Computed values

Crystal  Case  Functional  Remark  Δμ per cell on adsorption (positive for positive end outward) [e Å]  ZPE correction to the adsorption energy [eV]  Harmonic-limit adsorption entropy at 250 °C, 1 bar [J/(mol K)]
dried amorphous SiO<sub>2</sub> with 1.4 × 10¹⁴ free OH/cm² and strained, exposed surface Si  (tert-butyl)phosphine adsorbed, A = 1.45 nm² per cell  r2SCAN+rVV10  one patch of a glass that a learned potential made; the slab has a lower form  0.87  0.07  -177